With r2SCAN+rVV10, we obtain for HfCp(NMe2)3 adsorbed on bare β-Mo2N(001) (undissociated, 0.69 molecules/nm²) (remark: the surface is metastable, as it has a lower form) an E_def(surface) of 0.71 eV, a distortion energy of the adsorbate, E_dist,ads of 2.54 eV, an interaction energy (E_int) of the distorted fragments, adsorbate and surface of -6.47 eV and an E_c^nl contribution to E_ads of -1.44 eV.
With HSE06, we obtain for the (Si_Al–Ge_Al) defect complex in aluminum nitride (AlN) (most stable geometry for each charge state) (remark: not checked against measurements) a ΔE^f (q = 0, hydrostatic, ΔV/V_0 = -1.5%) of 97 meV, a ΔE^f (q = 0, hydrostatic, ΔV/V_0 = +1.5%) of -97 meV, a change in defect formation energy at -2% biaxial strain in the (001) plane for charge state 0 of -130 meV, a change in defect formation energy at +2% biaxial strain in the (001) plane for charge state 0 of 85 meV, a formation energy at -1% strain under [100] uniaxial stress relative to the unstrained crystal, charge state 0, energetically most favourable orientation of -34 meV and a formation energy at +1% strain under [100] uniaxial stress relative to the unstrained crystal, charge state 0, energetically most favourable orientation of 11 meV.
Calculations on subsurface interstitial O under the Rh(110) surface (1.6 O atoms/nm², most stable site up to 2.15 Å deep) with rev-vdW-DF2 yield a maximum displacement of the host atoms of 0.70 angstrom and a strain energy in the host matrix of 1.39 eV.
With r2SCAN on r2SCAN+rVV10 geometries, we obtain for a C atom (bonded to O and W, and to Ni of the surface; one of 2 alike) of intact adsorbed W(CO)6 on bare NiAl(110) (coverage 1.08 per nm²) (remark: at best metastable, as a reacted form is lower) a net Bader charge of the carbon atom in the ground state of 0.37 e, a C Bader charge (core-hole state, incl. hole charge) of -0.36 e and a core-hole-induced increase in the adsorbate's Bader electron count (overestimates CT) of 1.15.